Computed values

## clean Mo(110), reaction Ru(C6H6)(chd) → C12H13Ru* + H* (by C-H scission; Ru(C6H6)(chd) = (benzene)(1,3-cyclohexadiene)ruthenium), 1.12 nm² cell
RPBE//r2SCAN+rVV10 results
remark: r2SCAN+rVV10 missed its lab check on barriers; crowded by its periodic images; the adsorbed molecule has a nearly broken bond
energy barrier with respect to the adsorbed state: 1.52 eV

## amorphous InGaZnO₄ with 6.9 OH/nm², reaction O-H* + Hf(NMe2)4 → O-Hf(NMe2)3* + HNMe2 (first ligand exchange), 1.16 nm² cell
r2SCAN+rVV10 results
remark: this method missed its lab check on barriers; a barrierless path may exist; a higher saddle may lie on the way; a lower path may exist; one patch of a glass that a learned potential made
apparent activation energy (TS relative to the separated reactants): -1.41 eV
reverse barrier from the adsorbed products: 1.16 eV
maximum uphill energy along the full pathway through desorption, from any state to any later one: 1.00 eV

## gas-phase dissociation CMe4 → tBu + CH3, parent molecule: neopentane
PBE0-D3(BJ)//ωB97X-D3(BJ) results
remark: not checked against measurements
ΔE_diss(0 K): 3.47 eV

## C₂H₂* → CHC* + H* on Ru(0001)
RPBE//rev-vdW-DF2 results
forward activation barrier from the adsorbed reactant: 0.74 eV
energy of the activated complex relative to the reactant in the gas phase: -1.69 eV

## an isolated pair of neutral Ge and In atoms, lowest electronic state found, relative to the separate atoms
scalar-relativistic MP2 results
remark: not checked against measurements
interatomic potential at 0.8 Å: 460.8 eV
interatomic potential at 0.9 Å: 285.5 eV
interatomic potential at 1 Å: 175.4 eV
interatomic potential at 1.1 Å: 108.5 eV
interatomic potential at 1.2 Å: 68.06 eV
interatomic potential at 1.3 Å: 43.22 eV

## Fe_6/graphene, unreacted with the surface
PBEsol results
remark: the same calculation in r2SCAN+rVV10 missed its lab check
energy of the heaped or upright form less the flat-lying form: -1.84 eV

## amorphous SiO2 with 4.1 Si-CH3 per nm², reaction MoCl5 → MoCl4* + Cl* (opening one of the surface's Si-O bonds), 1.45 nm² cell, gas at 10 Pa
transition-state theory on optB88-vdW//r2SCAN+rVV10 results
remark: r2SCAN+rVV10 missed its lab check on sticking probabilities; may include the release of crowding strain; one patch of a glass that a learned potential made; the product can fall back, so it assumes a further step that takes 1 s; the slab may have a lower form; with estimated vibrations
log₁₀ of the net reaction rate per surface site (s⁻¹) at 150 °C, side reactions ignored: -25.7
log₁₀ of the net reaction rate per surface site (s⁻¹) at 250 °C, side reactions ignored: -23.2
log₁₀ of the net reaction rate per surface site (s⁻¹) at 350 °C, side reactions ignored: -21.5
log₁₀ of the net reaction rate per surface site (s⁻¹) at 450 °C, side reactions ignored: -20.2

## surface reaction SiH₂N(C(CH₃)(NCH₃))(CH₃)(ads) → SiHN(C(CH₃)(NCH₃))(CH₃)(ads) + H(ads) on Ni(111)
rev-vdW-DF2 results
remark: this method missed its lab check
forward activation barrier from the adsorbed reactant: 0.06 eV

## reaction IrF* → Ir* + F* on Ir(211) precovered with 5.5 F per nm², 1.09 nm² cell
harmonic transition-state theory on rev-vdW-DF2 results
remark: this method missed its lab check on clean surfaces' barriers; the barrier may be too high, as the path starts above the reactants' lowest state; may be too fast, as any rise to the separated fragments isn't counted
log10(kf/s⁻¹) at 200 °C: -5.1
log10(kf/s⁻¹) at 300 °C: -2.1
log10(kf/s⁻¹) at 400 °C: 0.0

## polar Pca2₁ phase of ZrO₂ with 6.25 cat.% Lu and compensating vacancies on 1.56% of O sites, stress-free, one quasi-random Zr30Lu2O63 cell
HSE06 results
remark: not checked against measurements
mean high-frequency relative permittivity: 4.61

## La-doped, O-deficient tetragonal Hf₀.₅Zr₀.₅O₂ (P42/nmc) with La on 6.25% of cation sites and compensating vacancies on 1.56% of O sites, clamped to the polar phase's (001) plane at -2% biaxial strain, in its own lowest orientation, one quasi-random Hf15Zr15La2O63 cell
HSE06 on r2SCAN+rVV10 geometries results
remark: not checked against measurements
calculated electronic band gap (counting any defect levels): 5.48 eV

## isolated H adatom on Ag(111)
transition-state theory on r2SCAN+rVV10 results
remark: this method missed its lab check on barriers; only a scale, as the barrier is under 3 kT
site-to-site jump frequency per path along the easiest direction at 250 °C: 1.1e+12 s⁻¹
site-to-site jump frequency per path along the easiest direction at 400 °C: 1.9e+12 s⁻¹